DFT results

Compound	Symmetry	Case	Theory	Remark	Result
CaWO4	I41/a	-	HSE06@PBE	-	calculated smallest direct gap 5.838 eV
CdZnSSe	P3m1	(11-20)-oriented surface, 4.1 Å film	PBE0@PBE	-	electron affinity 3.1 eV
In₂NCl	Pmn2₁	-	SevenNet-l3i5+D3(BJ) (machine-learned potential)	doubtful: it relaxed to a cell whose proportions differ from the given one's by over 8%	volume 24 Å³ per atom
ordered PtGe₀.₅Si₀.₅	Pmn2₁	Al_Ge center, 1 in 8	GGA-PBEsol	-	density of states within about 0.4 eV of the Fermi level 0.250 states/eV per atom
MgCdSe2	R-3m	(11-20) surface, 3.9 Å film	GGA-PBEsol	-	surface energy 0.5 J/m²
ordered W₀.₂₅Mo₀.₇₅S₂	Pmm2	Bi_Mo center (site 2 of 3), 1 in 6	PBE+D3(BJ)	-	lattice constant a 3.254 Å; lattice constant b 11.90 Å; lattice constant c 5.637 Å; mean distance from the doped site to its 6 nearest neighbours 2.618 Å; change in volume per atom 5.150 %
ScInAl₂N₄	R-3m	(11-20)-oriented surface, 7.7 Å film	GGA-PBE	-	calculated band gap 0.0 eV
2H-WSSe	-	2D sheet, 3 layers	PET-MAD-S 1.6+D3(BJ) (machine-learned potential)	-	cleavage energy 0.5 J/m²
Pb4S2SeTe	P2/m	-	GGA-PBE	-	bulk modulus 47 GPa
Co₂NiAl	I4/mmm	(1 0 0)-oriented surface, 7.1 Å film	GGA-PBE	-	calculated band gap 0.0 eV
Au3Y3Se4S2	R3	-	GGA-PBE	-	formation energy -1.1 eV per atom
MgZnSnGeN4	P1	-	PW91	doubtful: it includes the strain energy of another functional's geometry	energy of mixing from Zn2SnGeN4 and Mg2SnGeN4 in the Pc structure -0.926 meV/atom